barium metatitanate [#99], tetragonal perovskite structure, in tension along [001], other stresses relaxed by r²SCAN (remark: in r2SCAN the structure is unstable, or nearly so, even before it's strained) -> stored elastic energy at 9.4% elongation 17.5 meV atom⁻¹, stored elastic energy at 10% elongation 19.2 meV atom⁻¹, stored elastic energy at 10.6% elongation 21.0 meV atom⁻¹, stored elastic energy at 11.2% elongation 22.8 meV atom⁻¹, stored elastic energy at 11.9% elongation 24.6 meV atom⁻¹
elemental ruthenium [#225], stretched along [111], otherwise unconstrained by r²SCAN (remark: past the first instability in r2SCAN) -> stored elastic energy at 5% elongation 57.3 meV atom⁻¹, stored elastic energy at 7.5% elongation 121.5 meV atom⁻¹, stored elastic energy at 10% elongation 202.6 meV atom⁻¹, stored elastic energy at 12.5% elongation 295.5 meV atom⁻¹, stored elastic energy at 15% elongation 395.9 meV atom⁻¹, stored elastic energy at 17.5% elongation 499.8 meV atom⁻¹
moly disilicide [#139], C11b structure, uniaxial strain perpendicular to (001), in-plane lattice parameters fixed by r²SCAN -> stored elastic energy at 1.2% elongation 3.1 meV atom⁻¹, stored elastic energy at 3% elongation 18.5 meV atom⁻¹, stored elastic energy at 6% elongation 67.5 meV atom⁻¹, stored elastic energy at 9% elongation 138.1 meV atom⁻¹
germanium [#227], ordered alloy with Sn on 1 of 8 Ge sites, neutral Ge7Sn supercell, space group P-43m, uniaxial tension along [111], all other stress components relaxed by r²SCAN -> stored elastic energy at 15% elongation 173.7 meV atom⁻¹, stored elastic energy at 17.5% elongation 221.4 meV atom⁻¹, stored elastic energy at 20% elongation 268.5 meV atom⁻¹
elemental silicon [#227], ordered alloy with As on 1 of 16 Si sites, F-43m Si15As cell, zero net charge, (111)[11-2] shear deformation with all other strains free to relax by r²SCAN -> strain energy at 1.4% shear strain 0.5 meV atom⁻¹, strain energy at 3.5% shear strain 3.0 meV atom⁻¹, strain energy at 7% shear strain 10.9 meV atom⁻¹, strain energy at 10.5% shear strain 23.3 meV atom⁻¹, strain energy at 14% shear strain 40.6 meV atom⁻¹, strain energy at 17.5% shear strain 63.2 meV atom⁻¹
cobalt disilicide [#225], fluorite-type structure, in uniaxial strain normal to (110), lateral lattice held by r²SCAN (remark: past the first instability in r2SCAN) -> stored elastic energy at 15% elongation 217.3 meV atom⁻¹, stored elastic energy at 18% elongation 290.4 meV atom⁻¹, stored elastic energy at 21% elongation 366.3 meV atom⁻¹, stored elastic energy at 24% elongation 443.3 meV atom⁻¹, stored elastic energy at 27% elongation 520.0 meV atom⁻¹, stored elastic energy at 30% elongation 595.4 meV atom⁻¹
indium monophosphide [#216], ordered alloy with Ga on 1 of 4 In sites, P-43m In3GaP4 cell, zero net charge, (111)[11-2] shear deformation with all other strains free to relax by r²SCAN -> strain energy at 1.4% shear strain 0.5 meV atom⁻¹, strain energy at 3.5% shear strain 2.8 meV atom⁻¹, strain energy at 7% shear strain 10.6 meV atom⁻¹, strain energy at 10.5% shear strain 23.0 meV atom⁻¹, strain energy at 14% shear strain 39.3 meV atom⁻¹, strain energy at 17.5% shear strain 58.9 meV atom⁻¹
tungsten monocarbide [#187], WC-type, uniaxial tension along [10-10], other stress components relaxed by r²SCAN -> stored elastic energy at 15% elongation 371.7 meV atom⁻¹, stored elastic energy at 17.5% elongation 482.4 meV atom⁻¹, stored elastic energy at 20% elongation 599.3 meV atom⁻¹, stored elastic energy at 22.5% elongation 719.5 meV atom⁻¹, stored elastic energy at 25% elongation 839.8 meV atom⁻¹, stored elastic energy at 27.5% elongation 957.0 meV atom⁻¹
In [I4/mmm], body-centred tetragonal structure, in tension along [001], other stresses relaxed by r²SCAN (remark: in r2SCAN the structure is unstable, or nearly so, even before it's strained) -> stored elastic energy at 15% elongation 28.1 meV atom⁻¹, stored elastic energy at 17.5% elongation 38.2 meV atom⁻¹, stored elastic energy at 20% elongation 49.6 meV atom⁻¹, stored elastic energy at 22.5% elongation 62.2 meV atom⁻¹, stored elastic energy at 25% elongation 75.7 meV atom⁻¹, stored elastic energy at 27.5% elongation 90.2 meV atom⁻¹
aluminium nitride [#186], hexagonal wurtzite, stretched by the same strain along both axes in (10-10), thickness unconstrained by r²SCAN -> strain energy at 12% biaxial strain 338.8 meV atom⁻¹, strain energy at 14% biaxial strain 443.0 meV atom⁻¹, strain energy at 16% biaxial strain 553.6 meV atom⁻¹, strain energy at 18% biaxial strain 666.9 meV atom⁻¹, strain energy at 20% biaxial strain 775.6 meV atom⁻¹
moly disulfide [#194], 2H structure, tensile strain applied along [2-1-10], other strain components free to relax by r2SCAN+rVV10 (remark: the structure may change to another form before the highest stress) -> stored elastic energy at 15.3% elongation 181.2 meV atom⁻¹, stored elastic energy at 15.6% elongation 185.7 meV atom⁻¹, stored elastic energy at 15.9% elongation 191.3 meV atom⁻¹, stored elastic energy at 16.2% elongation 196.9 meV atom⁻¹, stored elastic energy at 16.9% elongation 208.2 meV atom⁻¹, stored elastic energy at 17.5% elongation 219.4 meV atom⁻¹
elemental iron [#229], (110)[1-11] shear loading, all other σ_ij = 0 by PBEsol -> strain energy at 21% shear strain 95.7 meV atom⁻¹